Calculated properties

ZrNbGe2Sb2 in P4mm, No. 99, neutral zirconium on the germanium site, 24-atom supercell, referenced to the pure elements / LAK (remark: doubtful: it includes the strain energy of another functional's geometry) / formation energy: 2.05 eV
SrHf3As4 in P6_3/mmc, No. 194, neutral arsenic-site vacancy (next to 3 Hf and 3 Sr), 48-atom supercell, referenced to the pure elements / r²SCAN / formation energy: 3.40 eV
Ga2Al2As3Sb in Cm, No. 8, neutral antimony-site vacancy (site 1 of 2), 48-atom supercell, referenced to the pure elements / r²SCAN (remark: doubtful) / formation energy: 2.67 eV
Sc4Ir2In in R-3m, No. 166, neutral scandium-site vacancy (10-fold site), 49-atom supercell, referenced to the pure elements / MACE-MPA-0 (machine-learned potential) / formation energy: 1.43 eV
TiV2MoO10 in P4, No. 75, neutral vanadium-site vacancy, 28-atom supercell, referenced to the pure elements / TM (remark: doubtful: it includes the strain energy of another functional's geometry) / formation energy: 10.25 eV
La2Ir3CuAl4 in C222, No. 21, neutral aluminum self-interstitial, 30-atom supercell, referenced to the pure elements / PBEsol / formation energy: 1.33 eV
Cd4Hg2Se3Te3 in P3m1, No. 156, neutral tellurium on the selenium site (site 1 of 3), 36-atom supercell, referenced to the pure elements / PBEsol / formation energy: 0.27 eV
Y4GaTeSe2 in P2/m, No. 10, neutral selenium-site vacancy (site 2 of 2), 32-atom supercell, referenced to the pure elements / PBEsol / formation energy: 4.35 eV